Computed values

When PdRuIrNiSi$_{8}$ (No. 10) is calculated with GGA-PBEsol, the enthalpy of formation is -0.43 eV/atom.
When WZr3Se8 (Pmm2) is calculated with rev-vdW-DF2, the volume per atom is 23.8 Å³/atom.